Calculated properties

At the rev-vdW-DF2 level, the HfCl4/TiC(100) adsorption system with a bare substrate (molecular adsorption, coverage 0.82 nm⁻²) shows a shortest Hf(adsorbate)-C(surface) bond length of 2.11 angstrom.